Computed values

[transition-state theory on ωB97M-V//PBE0-D3(BJ)] gas-phase reaction Fe(iPr-amd)2 + NH3 → Fe(NH2)(iPr-amd) + HiPr-amd, iPr-amd: N,N'-diisopropylacetamidinato (remark: not checked against measurements; the saddle lies below the separated products; the reactants first form a complex; the barrier from the reactants' complex may be much higher): log10 k_eff (s⁻¹) per molecule at 100 Pa co-reactant pressure and 200 °C = 1.2, log10 k_eff (s⁻¹) per molecule at 100 Pa co-reactant pressure and 300 °C = 2.9, log10 k_eff (s⁻¹) per molecule at 100 Pa co-reactant pressure and 400 °C = 2.8
[transition-state theory on r²SCAN-D4//PBE0-D3(BJ)] the gas-phase reaction Rh(Me-amd)(C2H4)2 + NH3 → Rh(NH2)(C2H4)2 + HMe-amd, Me-amd: N,N'-dimethylacetamidinato (remark: not checked against measurements; the saddle lies below the separated products; the barrier from the reactants' complex may be much higher): log10 k_eff (s⁻¹) per molecule at 100 Pa co-reactant pressure and 300 °C = -2.5, log10 k_eff (s⁻¹) per molecule at 100 Pa co-reactant pressure and 400 °C = -0.7
[transition-state theory on ωB97M(2)//PBE0-D3(BJ)] gas-phase reaction SiMe3(NMe2) + HF → SiMe3F + HNMe2 (remark: not checked against measurements; the barrier from the reactants' complex may be much higher): log10 k_eff (s⁻¹) per molecule at 100 Pa co-reactant pressure and 200 °C = 0.4, log10 k_eff (s⁻¹) per molecule at 100 Pa co-reactant pressure and 300 °C = 0.6, log10 k_eff (s⁻¹) per molecule at 100 Pa co-reactant pressure and 400 °C = 0.8
[transition-state theory on ωB97M-V//PBE0-D3(BJ)] gas-phase reaction Pt(Me-amd)2 + H2O → Pt(OH)(Me-amd) + HMe-amd, Me-amd: N,N'-dimethylacetamidinato (remark: not checked against measurements; the saddle lies below the separated products; the barrier from the reactants' complex may be much higher): log10 k_eff (s⁻¹) per molecule at 100 Pa co-reactant pressure and 400 °C = -2.6
[transition-state theory on CCSD(T)//PBE0-D3(BJ)] gas-phase reaction NiCl2 + SiH4 → NiHCl + SiH3Cl (remark: not checked against measurements; the saddle lies below the separated products; the program warned about an electronic state; a large T1 diagnostic; oxidative addition wasn't searched): log10 k_eff (s⁻¹) per molecule at 100 Pa co-reactant pressure and 200 °C = -2.9, log10 k_eff (s⁻¹) per molecule at 100 Pa co-reactant pressure and 300 °C = -1.6, log10 k_eff (s⁻¹) per molecule at 100 Pa co-reactant pressure and 400 °C = -0.7
[transition-state theory on CCSD(T)//ωB97M-V] gas-phase reaction IrCl3 + H2 → IrHCl2 + HCl (remark: not checked against measurements; the program warned about an electronic state; oxidative addition wasn't searched): log10 k_eff (s⁻¹) per molecule at 100 Pa co-reactant pressure and 200 °C = 0.3, log10 k_eff (s⁻¹) per molecule at 100 Pa co-reactant pressure and 300 °C = 1.1, log10 k_eff (s⁻¹) per molecule at 100 Pa co-reactant pressure and 400 °C = 1.7